crystal & symmetry & case & functional & theoretical minimum direct band gap [eV] \\
\hline
NaHf2N3 & P-3m1 & - & DSH & 4.033 \\
BeCd2Te3 & P3m1 & +1.2% biaxial strain in the (0001) plane & GGA-PBEsol & 1.076 \\